DFT results

[HSE06] Tm2GeO5 (C2/c, monoclinic) (remark: 4f levels left out): theoretical minimum direct band gap = 5.75 eV
[r2SCAN] ZrAu4Al2 (I4/mmm, tetragonal) (remark: the magnetic order is undecided): largest site-resolved magnetic moment = 0.23 Bohr magnetons, magnetization = 0.03 T, absolute DOS spin polarization at EF = 22 %, E(lowest non-FM order) − E(FM) = 0.0 meV per magnetic atom
[r2SCAN] SrNb3O6 (P63/mcm): V/N = 14.1 A^3/atom
[r2SCAN+rVV10] Sc2Mg2Ru (001) (I4/mmm, tetragonal): surface energy γ = 0.89 J/m^2
[r2SCAN] BaTbCuTeS2 (Pnma, orthorhombic): rigidity modulus = 33 GPa, Young's modulus E = 83 GPa
[r2SCAN] KAl7Si2F30 (C2/c, monoclinic): bulk modulus = 42 GPa
[r2SCAN+rVV10] In13Ge2B2As15S64 (P1, triclinic): V/N = 24.5 A^3/atom
[r2SCAN] AlP (I-43d, cubic): magnetization M = 0.00 μ_B/atom